Computed values

r²SCAN+rVV10 gives Ni2FeSe3 [Pmmn, #59] a theoretical density of 6.06 g/cc, a ΔE vs. competing phases of 58 meV atom⁻¹, a cohesive energy of 4.10 eV atom⁻¹ and a density of states at the Fermi energy of 0.69 per eV per atom.
r²SCAN+rVV10 predicts that ordered InAs0.8P0.2 [C2, #5] has an atomic volume of 27.6 A^3/atom.
DFT (r2SCAN) gives Ba4CoS5 [P21/m] a largest local moment of 2.20 μB, a μ_0M_s of 0.00 T and an energy advantage of parallel spin alignment over the best alternative arrangement of -125 meV per magnetic atom.
a learned potential (on structures that it relaxed and DFT didn't) predicts that BaAu2O2 [I41/amd, #141] (ion: Au, by: vacancy, directions: 1) has an Au vacancy migration barrier along the lowest-energy path (machine-learning potential) of 0.89 eV.
r²SCAN+U gives Mn2GeWO6 [P1, #1] a magnetization M of 0.00 μB/atom.
r²SCAN+DMFT at 600 K with a fixed double counting, paramagnetic predicts that Pd3Pb2As [Cmc21, #36] has a charge gap of the paramagnetic DMFT solution of 0.0 eV, a m*/m_band (DMFT) of 1.00, a max. local √⟨m_z²⟩ (DMFT) of 0.74 μB and a largest screened local moment along one axis from paramagnetic DMFT of 0.00 μB.
r²SCAN+U predicts that Ba2MnO4 [I4/mmm, #139] has an E_form of -2.62 eV atom⁻¹.
DFT (r2SCAN) gives V2CrH6 [Immm, #71] (without spin polarization) an atomic volume of 5.9 A^3/atom.